Calculated properties

r2SCAN predicts that the (100) surface of Ti2N in P42/mnm (anti-rutile-type structure, 19.7 Å slab, relaxed in the 1×1 cell, cut between atomic planes 0.46 Å apart, with Ti outermost on both sides) (remark: r2SCAN probably overstates the clean faces' magnetism) has a work function of 3.59 eV.

LDA on rescaled PBEsol geometries gives the tungsten disilicide (320) surface (C11b structure, unreconstructed, vicinal to (110)) (remark: not checked against measurements) a work function of 4.72 eV.

RPBE gives Mn/Al(111) surface alloy with 0.25 ML Mn in the top layer (remark: the added element's arrangement is assumed) a work function of 3.97 eV.

r2SCAN+rVV10 on rescaled PBEsol geometries gives the hexagonal cobalt (40-43) surface in P6_3/mmc, No. 194 (unreconstructed, terrace ending in a close pair of planes, vicinal to (10-11), lowest-energy edge termination in PBEsol, whose least coordinated atom is Co with 8 neighbours) (remark: not checked against measurements) a work function of 4.84 eV. Experiment gives Co (phase not stated) a work function of 5 eV (typical literature value).